{"formula": "Nb3Al4", "sg": "I4/mmm", "xc": "DFT (PBEsol)", "average volume per atom [Å³/atom]": 16.7}
{"formula": "Ni5PbGe", "sg": "P4/mmm", "xc": "MACE-MPA-0 (machine-learned potential)", "formation enthalpy [eV atom⁻¹]": 0.00}
{"formula": "FeCo2PtN", "sg": "P4/mmm", "case": "+2% biaxial (001) strain at constant perpendicular cell length", "xc": "DFT (PBEsol)", "magnetic moment per atom [μB per atom]": 1.21}
{"formula": "Mo2WPt6Cu3", "sg": "Cmmm", "case": "under biaxial strain of +2% in the (001) plane", "xc": "hybrid DFT (HSE06)", "density of states N(E) averaged over approximately EF ± 0.4 eV [states/eV per atom]": 0.379}
{"formula": "NaNbS3", "sg": "Amm2", "xc": "PET-OMAD-S (machine-learned potential)", "softest optical mode frequency at q = 0 (negative if unstable) [cm-1]": -50.18}
{"formula": "Hf4Se2TeS5", "sg": "Cm", "xc": "r2SCAN+rVV10", "calculated minimum direct energy gap [eV]": 0.696}
{"formula": "V5MnOs4", "sg": "P4/mmm", "xc": "WC", "density of states N(E) averaged over approximately EF ± 0.2 eV [states/eV per atom]": 1.174}
{"formula": "CePtPO", "sg": "P4/nmm", "case": "at 8 GPa", "xc": "DFT (r2SCAN)", "length of lattice vector a [Å]": 3.877, "length of lattice vector c [Å]": 8.113, "mass density [g cm⁻³]": 10.41, "⟨dNN⟩ [Å]": 2.374, "min. P–1NN distance [Å]": 2.439, "longest center-to-vertex distance in the P coordination polyhedron [Å]": 2.439}
{"formula": "HfMo2VO8", "sg": "C222", "xc": "DFT (PBEsol)", "remark": "not the ground state; doubtful: the cell isn't fully relaxed", "formation enthalpy [eV atom⁻¹]": -2.33}
{"formula": "PdCuSn", "sg": "P4/nmm", "xc": "DFT (PBEsol)", "mass density [g cm⁻³]": 9.750, "⟨dNN⟩ [Å]": 2.671, "length of lattice vector a [Å]": 3.878, "length of lattice vector c [Å]": 6.539, "mean Cu-site bond distance (CN = 12) [Å]": 2.731}
{"formula": "Ir5Ni", "sg": "Amm2", "xc": "DFT (r2SCAN)", "length of lattice vector a [Å]": 4.367, "b-axis lattice constant [Å]": 2.719, "length of lattice vector c [Å]": 13.96, "mass density [g cm⁻³]": 20.43, "⟨dNN⟩ [Å]": 2.649, "min. Ir–1NN distance [Å]": 2.627}
{"formula": "C10H10O2S2", "sg": "C2/c", "case": "under biaxial strain of -1.5% in the (010) plane", "xc": "DD-r2SCANH", "calculated minimum direct energy gap [eV]": 6.398}